Computed values

1. LiTmSiO4 [Pnma]: DFT-r2SCAN distance to the next valence band 0.00 eV
2. VAg$_{3}$Te$_{4}$ [P$\bar{4}$3m]: r2SCAN+rVV10 distance to the next valence band 0.00 eV
3. SrCO$_{3}$ [C2/m]: DFT-r2SCAN distance to the next valence band 0.22 eV
4. AcK$_{2}$IO$_{6}$ [Fm$\bar{3}$m]: DFT-r2SCAN distance to the next valence band 0.00 eV
5. GaK$_{5}$O$_{4}$ [Pmmn]: DFT-r2SCAN distance to the next valence band 0.00 eV
6. AlIn$_{2}$AsSe$_{3}$ [Cm]: r2SCAN+rVV10 distance to the next valence band 0.58 eV
7. Sc2CF2 [R-3m]: r2SCAN+rVV10 distance to the next valence band 0.00 eV
8. W$_{2}$SmTlO$_{8}$ [C2/c]: DFT-r2SCAN distance to the next valence band 0.08 eV
9. C$_{5}$H$_{6}$N$_{2}$O$_{5}$ [P$\bar{1}$]: r2SCAN+rVV10 distance to the next valence band 0.49 eV
10. Tl$_{2}$NiC$_{4}$N$_{4}$ [P2$_{1}$/c]: DFT-r2SCAN distance to the next valence band 0.00 eV
11. C22H12Cl2 [P21/c]: r2SCAN+rVV10 distance to the next valence band 0.00 eV
12. TiUO$_{5}$ [C2/c]: DFT-r2SCAN distance to the next valence band 0.10 eV
13. SrRaI$_{4}$ [R$\bar{3}$m]: r2SCAN+rVV10 distance to the next valence band 0.26 eV
14. Rb$_{3}$NaTe$_{2}$O$_{6}$ [P$\bar{3}$m1]: DFT-r2SCAN distance to the next valence band 0.00 eV
15. C$_{14}$H$_{24}$N$_{2}$O$_{16}$S$_{2}$ [P$\bar{1}$]: r2SCAN+rVV10 distance to the next valence band 0.09 eV
16. LiSrBr3 [C2/c]: r2SCAN+rVV10 distance to the next valence band 0.03 eV